{"compound": "epsilon-Al8Fe5", "system": "ruthenium-on-iron substitution (Ru_Fe) (13-fold site), site fraction 1/10", "method": "PBEsol+DMFT", "highest long-lived on-site d-electron moment in the paramagnetic (PM) phase [Bohr magnetons]": 1.774, "max. d-shell μ_inst [Bohr magnetons]": 2.256}
{"compound": "Pt3TeS2Se3", "space_group": "Cm", "system": "two-dimensional (2D) nanosheet, 2 monolayers", "method": "r2SCAN+D3(BJ)", "mean nearest-neighbour distance [Å]": 2.468, "separation of the outermost nuclei along the surface normal [Å]": 8.285, "average spacing between neighboring layers [Å]": 5.454}
{"compound": "Bi3TeS3", "space_group": "Cm", "method": "N12", "N(E) within ~0.4 eV of EF [states/eV per atom]": 0.313}
{"compound": "chalcopyrite silver thiogallate", "system": "palladium-on-silver substitution (Pd_Ag), Pd doping level: 12.5%", "measured": "undoped AgGaS2 (chalcopyrite, I-42d): band gap = 2.6 eV (direct, approximate)", "method": "DD-RSH-CAM", "calculated width of the largest electronic gap close to EF [eV]": 2.650, "calculated gap between the highest occupied and lowest unoccupied levels [eV]": 2.650, "total magnetization of the cell [Bohr magnetons]": 1, "largest atomic spin magnetic moment [Bohr magnetons]": 0.744}